r2SCAN run on Cu2HgSnTe4 in I-42m, +0.75% biaxial strain in the (001) plane finished: minimum optical phonon frequency ω_min at the Γ point (imaginary modes negative) = 36.36 cm⁻¹
PET-OMat-S (machine-learned potential) run on rhombohedral Cu₂SnSb₂ in R3̄m, #166 finished: minimum optical phonon frequency ω_min at the Γ point (imaginary modes negative) = 33.48 cm⁻¹
r2SCAN run on Ca3YLu2Ir6 in Cmmm finished: minimum optical phonon frequency ω_min at the Γ point (imaginary modes negative) = 64.54 cm⁻¹
PBEsol run on tetragonal MoNi₂Zn in P4/mmm, #123 finished: minimum optical phonon frequency ω_min at the Γ point (imaginary modes negative) = 143.9 cm⁻¹
rVV10 run on rhombohedral BaSeSO₆ in R3, #146 finished: minimum optical phonon frequency ω_min at the Γ point (imaginary modes negative) = 57.36 cm⁻¹
LDA run on 1T-HfTe₂, pressure: 1 GPa finished: minimum optical phonon frequency ω_min at the Γ point (imaginary modes negative) = 107.6 cm⁻¹
GFN1-xTB (tight binding) run on orthorhombic Ga₃Al₂P₃As₂ in Imm2, #44 finished: minimum optical phonon frequency ω_min at the Γ point (imaginary modes negative) = 55.79 cm⁻¹
MACE-MPA-0+D3(BJ) (machine-learned potential) run on tetragonal MgIn₂SnAs₄ in I4̄2m, #121, pressure: 1 GPa finished: minimum optical phonon frequency ω_min at the Γ point (imaginary modes negative) = 45.41 cm⁻¹